DFT results

1. GaH2⁻ formation through loss of neutral H2O in DEA to gaseous GaH2(OH2): PBE0-D3(BJ)//ωB97X-D3(BJ) (remark: not checked against measurements) thermodynamic threshold (T = 0 K) -0.74 eV
2. the gas-phase ion-pair formation e⁻ + AlH(PH3) → Al(PH3)⁺ + H⁻ + e⁻: ωB97M-V//ωB97X-D3(BJ) (remark: not checked against measurements) thermodynamic threshold (T = 0 K) 7.48 eV
3. gas-phase ion-pair dissociation e⁻ + TeHCl → TeH⁺ + Cl⁻ + e⁻: B2GP-PLYP-D3(BJ)//ωB97X-D3(BJ) (remark: not checked against measurements) thermodynamic threshold (T = 0 K) 7.88 eV
4. gas-phase reaction e + IrH2F2 → IrHF2 + H⁺ + 2e: B2GP-PLYP-D3(BJ)//ωB97X-D3(BJ) (remark: not checked against measurements) thermodynamic threshold (T = 0 K) 16.08 eV
5. gas-phase dissociative electron attachment e⁻ + AsCl2(NHMe) → AsCl(NHMe)⁻ + Cl: ωB97M-V//ωB97X-D3(BJ) (remark: not checked against measurements) thermodynamic threshold (T = 0 K) 1.93 eV
6. TaOF⁻ + F dissociation channel of electron attachment to an isolated TaOF2 molecule: r²SCAN-D4//ωB97X-D3(BJ) (remark: not checked against measurements) thermodynamic threshold (T = 0 K) 5.25 eV
7. gas-phase ion-pair dissociation e⁻ + MoHCl → MoCl⁺ + H⁻ + e⁻: PBE0-D3(BJ)//ωB97X-D3(BJ) (remark: not checked against measurements) thermodynamic threshold (T = 0 K) 9.92 eV
8. gas-phase EI fragmentation IrO2I2 + e⁻ → [IrO2I]⁺ + I + 2e⁻: B2GP-PLYP-D3(BJ)//ωB97X-D3(BJ) (remark: not checked against measurements; spin-contaminated) thermodynamic threshold (T = 0 K) 9.82 eV
9. gas-phase dissociative ionization e⁻ + Ir(hfac)(CO)2 → Ir(hfac)(CO) + CO⁺ + 2 e⁻, hfac: hexafluoroacetylacetonato: r²SCAN-D4//ωB97X-D3(BJ) (remark: not checked against measurements) thermodynamic threshold (T = 0 K) 17.06 eV
10. gas-phase dissociative electron attachment e⁻ + Zr(SiH3)(OMe)3 → Zr(OMe)3 + SiH3⁻: ωB97M-V//ωB97X-D3(BJ) (remark: not checked against measurements) thermodynamic threshold (T = 0 K) 1.24 eV
11. the gas-phase dissociative ionization e⁻ + SnEt → Sn⁺ + C2H5 + 2 e⁻: CCSD(T)//ωB97X-D3(BJ) (remark: not checked against measurements) thermodynamic threshold (T = 0 K) 9.17 eV
12. gas-phase dissociative ionization e⁻ + Si(O)MeCl → SiMeCl⁺ + O + 2 e⁻: B2GP-PLYP-D3(BJ)//ωB97X-D3(BJ) (remark: not checked against measurements) thermodynamic threshold (T = 0 K) 14.61 eV
13. the gas-phase dissociative ionization e⁻ + PtCl4 → PtCl3 + Cl⁺ + 2 e⁻: r²SCAN-D4//ωB97X-D3(BJ) (remark: not checked against measurements) thermodynamic threshold (T = 0 K) 15.27 eV
14. the gas-phase dissociative electron attachment e⁻ + c-C4F8O → C4F7O⁻ (SMILES F[C]1OC(F)(F)C(F)(F)C1(F)F) + F, parent molecule: octafluorotetrahydrofuran: ωB97M-V//ωB97X-D3(BJ) (remark: not checked against measurements) thermodynamic threshold (T = 0 K) 2.88 eV
15. gas-phase dissociative electron attachment e⁻ + GaHMe → GaH + CH3⁻: CCSD(T)//ωB97X-D3(BJ) (remark: not checked against measurements) thermodynamic threshold (T = 0 K) 1.36 eV
16. gas-phase dissociative electron attachment e⁻ + TiCp(OH) → TiCp⁻ + OH: PBE0-D3(BJ)//ωB97X-D3(BJ) (remark: not checked against measurements; a ground state's spin is unsure) thermodynamic threshold (T = 0 K) 5.02 eV